{"formula": "SrMg2Pt(001)", "sg": "Cmcm, #63", "case": "12.2-Å-thick slab", "xc": "PET-MAD-S 1.6 (machine-learned potential)", "surface energy [J/m²]": 0.71}
{"formula": "Y3Ag8", "sg": "C2/m, #12", "xc": "PBEsol", "V/N [Å3/atom]": 19.7}
{"formula": "Nb3Se4(0001)", "sg": "P6_3/m, #176", "case": "5.1-Å-thick slab", "xc": "MS0", "remark": "doubtful: it includes the strain energy of another functional's geometry", "surface energy [J/m²]": 0.91}
{"formula": "Hf4Ni4BiSb3", "sg": "Fmm2, #42", "xc": "PBEsol+DMFT", "maximum dynamically screened moment of a d shell in the paramagnetic state [μB]": 0.043, "maximum short-time (τ = 0) d-shell moment [μB]": 1.038, "quasiparticle mass enhancement factor m*/mb": 1.065}
{"formula": "L21 HfNi2Al(110)", "case": "8.5-Å-thick slab", "xc": "TM", "remark": "doubtful: it includes the strain energy of another functional's geometry", "surface energy [J/m²]": 2.21}
{"formula": "LiSr2Fe2N3", "sg": "C2/c, #15", "case": "neutral Sr-site vacancy (VSr), 32 atoms per supercell, pure elements as reference", "xc": "PBEsol", "energy of formation [eV]": 2.78}
{"formula": "BaMnF4", "sg": "Cmc2_1, #36", "case": "Ni substitutional on Mn (NiMn), 1 out of 4", "xc": "HSE06", "remark": "not the ground state", "calculated largest spacing between adjacent energy levels near the Fermi level [eV]": 4.571, "calculated energy separation between the highest filled and lowest empty states [eV]": 4.571, "total spin moment per cell [μB]": 17, "max. atomic spin moment ms [μB]": 4.425}
{"formula": "CrF5", "sg": "C2/c, #15", "case": "Cl substitutional on F (ClF) (site 2 of 3), 1 out of 30", "xc": "rVV10", "calculated energy separation between the highest filled and lowest empty states [eV]": 0.000}
{"formula": "HgIn4As4Se(11-20)", "sg": "R3m, #160", "case": "4.3-Å-thick slab", "xc": "r²SCAN", "conduction band minimum below the vacuum level [eV]": 3.57}
{"formula": "Pd6ZnSi(100)", "sg": "I4/mmm, #139", "case": "10.1-Å-thick slab", "xc": "vdW-DF2", "calculated Eg [eV]": 0.00}
{"formula": "Pd3In7", "sg": "Im-3m, #229", "case": "Sn substitutional on In (SnIn) (4-fold site), 1 out of 28", "xc": "AM05", "remark": "doubtful: it includes the strain energy of another functional's geometry", "energy of substitution [eV]": 0.14}
{"formula": "SnSSe", "sg": "C2/m, #12", "case": "sheet, 1-layer slab", "xc": "mTASK", "conduction band minimum below the vacuum level [eV]": 4.70}